First-principles data

Formula; Symmetry; Functional; Remark; Result
MgVF5; C2/c; DFT-HSE06; -; calculated smallest direct gap 3.54 eV
Sc6Ir2O; P21/c; Meep, on r2SCAN; -; "extinction ratio of the wire grid at 248 nm 26.2 dB; wire grid polarizer transmission (248 nm) 47 %"
Li5SbO5; C2/m; DFT-r2SCAN; -; calculated bandgap energy 3.91 eV
Sr5Mn5O13; P4/m; DFT-r2SCAN; -; net spin moment 0.00 Bohr magnetons per atom
Sc5Sb4S; I4/m; r2SCAN+rVV10; -; "modulus of rigidity (G) 47 GPa; Young's modulus E 117 GPa"
Hg2BeTe3; Cc; Boltzmann equation in r2SCAN+rVV10; -; "proportion of κ_L due to wave-like phonon tunnelling at 300 K (Boltzmann equation, r2SCAN) 14.04 %; highest-to-lowest directional ratio of lattice thermal conductivity κ_l at 300 K obtained by solving the BTE with r2SCAN force constants 1.32; smallest principal value of the lattice thermal conductivity tensor at 300 K from the Boltzmann transport equation with r²SCAN 0.63 W/m·K; mean relative phonon linewidth at 300 K (BTE, r2SCAN) 4.91 %; direction-averaged lattice contribution to the thermal conductivity at 300 K from Boltzmann transport theory at the r2SCAN level 0.70 W/m·K"
Li3Cu2Al3; R3m; DFT-r2SCAN; -; B_0 75 GPa
Y2CuAl3; Cm; DFT-r2SCAN; -; net spin moment 0.09 Bohr magnetons per atom
Hf2Cr2C3; C2/m; r2SCAN, quasi-harmonic to first order; -; "direction-averaged linear expansion coefficient α_L(300 K) computed with the r2SCAN functional 5.9 ppm/°C; average linear thermal expansion coefficient from 300 to 1000 K calculated with r2SCAN 7.27 ppm/°C; average Grüneisen parameter at 300 K (r2SCAN) 1.23; r2SCAN thermal pressure coefficient at 300 K 3.25 MPa/K"
Sc3AlB4; P-6m2; DFT-r2SCAN; -; "theoretical density 3.35 g cm⁻³; energy above the convex hull of competing phases 67 meV/atom; cohesive energy per atom 5.77 eV per atom; DOS at the Fermi level 0.52 per eV per atom"
Li2SiS3; Cmc21; DFT-r2SCAN; -; net spin moment 0.00 Bohr magnetons per atom
Sr2Au3Sb; Imm2; DFT-r2SCAN; -; net spin moment 0.00 Bohr magnetons per atom
Ca2Ni7; R-3m; DFT-r2SCAN; the magnetic order is undecided; net spin moment 0.33 Bohr magnetons per atom
La4O4S3; Amm2; DFT-HSE06; -; calculated bandgap energy 3.40 eV
Cd3BeTe4(102) surface; I-42m; r2SCAN+rVV10; -; surface energy γ 0.40 J/m²
Mg16TiAl12; I-43m; DFT-r2SCAN; the magnetic order is undecided; "largest atomic magnetic moment 0.87 μ_B; μ_0M_s 0.02 T; magnitude of the spin polarization at the Fermi level 16 %; energy of the lowest non-ferromagnetic order relative to the ferromagnetic state 1 meV per magnetic atom"
Bi3AsS3; R3m; r2SCAN+D4; -; "theoretical density 6.70 g cm⁻³; energy above the convex hull of competing phases 80 meV/atom"
CdGa4As4S; I-4; r2SCAN+rVV10; -; E_f -0.42 eV per atom
Heusler Ni2MnGe; Fm-3m; r2SCAN, from the optical spectrum; -; plasma frequency of the conduction electrons 6.13 eV
SnTa2Se4; Imm2; r2SCAN+rVV10; -; net spin moment 0.00 Bohr magnetons per atom
Cu2GaAlSe4; I-4; DFT-r2SCAN; -; E_f -0.66 eV per atom
Ba2Fe2OS2F2; I4/mmm; DFT-r2SCAN; -; E_f -2.36 eV per atom
SrLaMnNbO6; Pc; DFT-r2SCAN; -; "proportion of the positive part of the thermal expansion coefficient α at 300 K cancelled by phonons with Grüneisen parameter γ < 0, from the r2SCAN functional 0.00 %; r2SCAN full-QHA average linear CTE at 300 K 8.8 ppm/°C"
Ti5Ga3B(11-22) surface; P63/mcm; DFT-r2SCAN; -; surface energy γ 2.07 J/m²